With r2SCAN meta-GGA, we obtain for AgGa$_3$ (#221) an average net Bader charge per Ag atom of -0.18 e and an average net Bader charge per Ga atom of 0.06 e. With r2SCAN meta-GGA, we obtain for CaAgZn (#62) an average net Bader charge per Ca atom of 1.38 e, an average net Bader charge per Ag atom of -1.01 e and an average net Bader charge per Zn atom of -0.37 e. Calculations on CaBiO$_3$ (#62) with r2SCAN meta-GGA yield an average net Bader charge per Ca atom of 1.60 e, an average net Bader charge per Bi atom of 2.08 e and an average net Bader charge per O atom of -1.22 e. With r²SCAN+rVV10, we obtain for Rb2YNpSe4 (P2/m) an average net Bader charge per Rb atom of 0.79 e, an average net Bader charge per Y atom of 1.98 e, an average net Bader charge per Np atom of 1.80 e and an average net Bader charge per Se atom of -1.34 e. Calculations on C24H16Cd2N14O6 (P-1) with r²SCAN+rVV10 yield an average net Bader charge per Cd atom of 1.34 e, an average net Bader charge per C atom of 0.28 e, an average net Bader charge per O atom of -0.57 e, an average net Bader charge per N atom of -0.54 e and an average net Bader charge per H atom of 0.10 e. With r²SCAN+rVV10, we obtain for NbW$_3$Te$_6$Se$_2$ (#25) an average net Bader charge per Nb atom of 1.30 e, an average net Bader charge per W atom of 0.82 e, an average net Bader charge per Te atom of -0.39 e and an average net Bader charge per Se atom of -0.71 e. With r2SCAN meta-GGA, we obtain for SrMgPt$_2$Ge$_2$ (#164) an average net Bader charge per Sr atom of 1.45 e, an average net Bader charge per Mg atom of 1.64 e, an average net Bader charge per Pt atom of -1.49 e and an average net Bader charge per Ge atom of -0.06 e. With r2SCAN meta-GGA, we obtain for La$_2$MgPd$_3$Si$_4$ (#115) an average net Bader charge per La atom of 1.56 e, an average net Bader charge per Mg atom of 1.56 e, an average net Bader charge per Pd atom of -1.14 e and an average net Bader charge per Si atom of -0.31 e. Calculations on Cu$_3$Pd$_3$S$_8$ (#166) with r2SCAN meta-GGA yield an average net Bader charge per Cu atom of 0.67 e, an average net Bader charge per Pd atom of 0.60 e and an average net Bader charge per S atom of -0.48 e. Calculations on Gd$_7$LuO$_{12}$ (#24) with r2SCAN meta-GGA yield an average net Bader charge per Gd atom of 2.12 e, an average net Bader charge per Lu atom of 2.18 e and an average net Bader charge per O atom of -1.42 e. With r2SCAN meta-GGA, we obtain for Pd2Pt2Au3 (C2/m) an average net Bader charge per Pd atom of 0.10 e, an average net Bader charge per Pt atom of -0.10 e and an average net Bader charge per Au atom of 0.00 e. With r²SCAN+rVV10, we obtain for SrAg$_2$TeSe$_4$ (#74) an average net Bader charge per Ag atom of 0.40 e, an average net Bader charge per Sr atom of 1.47 e, an average net Bader charge per Te atom of 0.72 e and an average net Bader charge per Se atom of -0.74 e. With r2SCAN meta-GGA, we obtain for MgMn4S8 (F-43m) an average net Bader charge per Mg atom of 1.67 e, an average net Bader charge per Mn atom of 1.36 e and an average net Bader charge per S atom of -0.89 e. With r2SCAN meta-GGA, we obtain for Pd$_8$BBi$_2$ (#12) an average net Bader charge per Pd atom of -0.19 e, an average net Bader charge per B atom of 0.39 e and an average net Bader charge per Bi atom of 0.58 e. With r2SCAN meta-GGA, we obtain for Pb$_4$Eu$_3$BiO$_{14}$ (#166) an average net Bader charge per Pb atom of 2.14 e, an average net Bader charge per Eu atom of 2.12 e, an average net Bader charge per Bi atom of 2.00 e and an average net Bader charge per O atom of -1.21 e. Calculations on Pd$_8$Se (#189) with r2SCAN meta-GGA yield an average net Bader charge per Pd atom of 0.00 e and an average net Bader charge per Se atom of 0.02 e. Calculations on BaSrAu$_2$Bi$_2$ (#164) with r²SCAN+rVV10 yield an average net Bader charge per Ba atom of 1.33 e, an average net Bader charge per Sr atom of 1.46 e, an average net Bader charge per Au atom of -0.86 e and an average net Bader charge per Bi atom of -0.53 e. With r²SCAN+rVV10, we obtain for C$_8$H$_5$ClN$_4$ (#2) an average net Bader charge per C atom of 0.59 e, an average net Bader charge per H atom of 0.11 e, an average net Bader charge per N atom of -1.27 e and an average net Bader charge per Cl atom of -0.20 e. Calculations on Ca6Ag2Sn7 (C2/m) with r2SCAN meta-GGA yield an average net Bader charge per Ca atom of 1.38 e, an average net Bader charge per Ag atom of -0.69 e and an average net Bader charge per Sn atom of -0.99 e. With r²SCAN+rVV10, we obtain for Tl$_3$U$_2$NpS$_6$ (#12) an average net Bader charge per Tl atom of 0.59 e, an average net Bader charge per U atom of 1.92 e, an average net Bader charge per Np atom of 1.82 e and an average net Bader charge per S atom of -1.24 e. With r2SCAN meta-GGA, we obtain for CrAgAl$_2$ (#123) an average net Bader charge per Cr atom of -0.46 e, an average net Bader charge per Ag atom of -0.82 e and an average net Bader charge per Al atom of 0.64 e. With r²SCAN+rVV10, we obtain for La$_2$Bi (#139) an average net Bader charge per La atom of 0.88 e and an average net Bader charge per Bi atom of -1.77 e. With r2SCAN meta-GGA, we obtain for HfPd2Zn (Pmmn) an average net Bader charge per Hf atom of 1.75 e, an average net Bader charge per Pd atom of -0.91 e and an average net Bader charge per Zn atom of 0.06 e. With r2SCAN meta-GGA, we obtain for Sr$_2$CaGa (#123) an average net Bader charge per Sr atom of 1.13 e, an average net Bader charge per Ca atom of -0.35 e and an average net Bader charge per Ga atom of -1.91 e.